Calculated properties

PBEsol ΔSCF on r²SCAN+rVV10 geometries run on α-cristobalite SiO₂(101) with 4.9 Q³ silanols/nm², C atom (bonded to 2 H, C and Al; C-C 1.54 Å, C-Al 1.95 Å) of intact adsorbed AlEt2Cl, adsorbate coverage of 0.61 per nm² (remark: its lab check passed, but had no case like this) finished: C 1s BE (vs. E_vac of the adsorbate-free surface, one-point calibration to experiment) = 288.81 eV